First-principles data

Q: What does mBEEF give for Pb2ZnPtO6 (R3, #146) (R3 order with 40% unlike pairs) (remark: doubtful: it includes the strain energy of another functional's geometry)?
A: The energy of formation is -1.04 eV/atom.

Q: What does r2SCAN give for Bi2Au2Ba (P21/m, #11)?
A: The mean distance from the Bi site to its first shell of neighbours is 2.929 Å.

Q: What does PBEsol give for CrPd2PtNi4 (P4/mmm) (remark: not the ground state)?
A: The density is 11.78 g/cm³, the mean distance to the nearest neighbour is 2.551 Å, the lattice constant a is 3.709 Å, the lattice constant c is 7.118 Å and the mean distance from the Cr site to its 12 nearest neighbours is 2.562 Å.

Q: What does OFR2 give for Zn3Pt (I4/mmm, #139)?
A: The volume is 13.8 Å³/atom.

Task: estimate the HSE12s result for BAl3AsSb3 (P3m1, #156).
Answer: calculated band gap 0.00 eV

Task: estimate the HSE06 result for Pb2Zr3HfAs2 (P-3m1, #164) (P-3m1 order with 17% unlike pairs) (remark: doubtful: it includes the strain energy of another functional's geometry).
Answer: energy relative to the P3m1 order 0.217 meV/atom

Task: estimate the PET-OMAD-S (machine-learned potential) result for Rh4Zr4SbAs3 (P-43m, #215) (-2.25% uniaxial strain along [001], other dimensions held).
Answer: energy relative to the unstrained cell 6.404 meV/atom and uniaxial stress, positive in tension -5.080 GPa

Q: What does r2SCAN+rVV10 give for Sn2ZrS3Se3 (R3, #146)?
A: The density is 4.879 g/cm³, the mean distance to the nearest neighbour is 2.591 Å, the lattice constant a is 6.515 Å, the lattice constant c is 18.38 Å and the mean distance from the Zr site to its 6 nearest neighbours is 2.668 Å.

Q: What does r2SCAN give for Cu2CdSnSeS3 (P1)?
A: The calculated smallest direct gap is 0.209 eV.

Task: estimate the PET-OMAD-S (machine-learned potential) result for HfTl2MgTe4 (P42/mcm, #132).
Answer: highest zone-centre vibration of the computed cell 243.7 cm⁻¹ and energy relative to the I-42m order 70.80 meV/atom

Task: estimate the TASK result for C18H15ClF3NO (P1, #1) (remark: doubtful).
Answer: mean electron mass 2.84 m_e

Task: estimate the SevenNet-l3i5 (machine-learned potential) result for Sn2W3Mo3 (R-3, #148) (remark: without LO-TO splitting).
Answer: top optical phonon 236 cm-1

Q: What does HSE06+D3 give for CTe2 (Pbcn, #60) (at 2 GPa)?
A: The lattice constant a is 6.114 Å, the lattice constant b is 7.878 Å, the lattice constant c is 7.326 Å, the density is 5.030 g/cm³, the mean distance to the nearest neighbour is 1.896 Å and the mean distance from the Te site to its first shell of neighbours is 1.896 Å.

Task: estimate the r2SCAN result for Y3Mg2 (P4/mmm, #123) (at 4.5 GPa).
Answer: change in volume -8.879 %

Task: estimate the MACE-MPA-0+D3(BJ) (machine-learned potential) result for Zn2Hg3S5 (R3m, #160).
Answer: shear modulus (Hill average) 16.76 GPa, Young's modulus (Hill average) 46.06 GPa, elastic constant C11 85.09 GPa, elastic constant C12 43.75 GPa, elastic constant C13 46.04 GPa and elastic constant C33 111.4 GPa

Task: estimate the PBEsol result for Ga2CoHf6 (P-62m, #189) (at 8 GPa).
Answer: volume 17.5 Å³/atom